Simulation summary

We ran r2SCAN, initial state alone on monoclinic CsBiO2 (C2/c, No. 15) (element: Cs) and found that its mean Cs 3d5/2 core-electron binding energy (CEBE) neglecting final-state effects is 722.52 eV and its range of initial-state Cs 3d5/2 binding energies across sites is 0.00 eV.